Q: What does ωB97M-V/SMD//B3LYP-D4 give for H3PO4 attack on a SiF3-OSi(OH)3 cluster representing SiO2 with Si–O bond rupture in aqueous medium (cluster-continuum, 1 added explicit waters, etchant at 1 M, addition–elimination via an adduct) (remark: this method missed its lab check)?
A: The ΔG(separated reactants → reactant complex) at 25 °C is 11.3 kJ mol⁻¹, the relative Gibbs energy of intermediate 1 (adduct, 25 °C, separated reactants = 0) is 3.5 kJ mol⁻¹, the ΔG of TS2 vs. separated reactants (Si–O formation, 25 °C) is 31.2 kJ mol⁻¹, the relative free energy at 25 °C of the adduct formed as the second intermediate, with the sum of the isolated reactants set to zero is 22.6 kJ mol⁻¹, the G_rel of the 3rd intermediate (adduct, T = 25 °C, zero at isolated reactants) is 34.6 kJ mol⁻¹ and the relative Gibbs energy of TS4 (Si-O bond breaking, 25 °C, separated reactants set to zero) is 45.9 kJ mol⁻¹.

Q: What does LAK on r2SCAN geometries give for an O atom (bonded to 2 In and 1 Ga; to 3 In and 1 Ga without the defect; 3.09 Å from the defect) at an O vacancy (charge +2; the missing O was bonded to 1 In and 2 Ga; nearest metals Ga at 1.8 Å, Ga at 2.3 Å, In at 2.5 Å, In at 3.1 Å and In at 3.4 Å) in amorphous In-Ga-O with In:Ga = 1:1 (remark: such values missed their lab check; a learned potential made the glass)?
A: The ¹⁷O C_Q is 4.41 MHz.